{"formula": "BaLaAg2Sb2", "sg": "P-3m1", "case": "on the lattice of BaLaPd2Sb2", "xc": "hybrid DFT (HSE06)", "calculated VBM–CBM gap [eV]": 0.00}
{"formula": "GaNa2LuS4", "sg": "I-4", "xc": "DFT (r2SCAN)", "remark": "without LO-TO splitting", "ω_max(Γ) [cm^-1]": 355}
{"formula": "WZnCa2O6", "sg": "I4/m", "xc": "HISS+SOC", "mean atomic volume [Å³ per atom]": 11.6}
{"formula": "Sc2CuLiS4", "sg": "I-42m", "xc": "SevenNet-0 (machine-learned potential)", "remark": "without LO-TO splitting", "ω_max(Γ) [cm^-1]": 315}